orthorhombic ZnAlON [Pmc2_1]
functional: r²SCAN+rVV10
formation energy per atom: -1.74 eV/atom

tetragonal HfAu2 [I4/mmm]
functional: r2SCAN meta-GGA
formation energy per atom: -0.60 eV/atom

PrInO3 [Pnma]
functional: r2SCAN meta-GGA
formation energy per atom: -2.73 eV/atom

orthorhombic CoPd2Te2 [Ibam]
functional: r²SCAN+rVV10
formation energy per atom: -0.25 eV/atom

orthorhombic BaLu2O4 [Pnma]
functional: r²SCANh
formation energy per atom: -3.59 eV/atom

tetragonal Hf4MoN4 [I4/m]
functional: r2SCAN meta-GGA
formation energy per atom: -1.57 eV/atom

AgZrF6 [I4/m]
functional: HSE06 hybrid DFT
formation energy per atom: -2.88 eV/atom

CuIn5S8 thiospinel
functional: r2SCAN meta-GGA
formation energy per atom: -0.74 eV/atom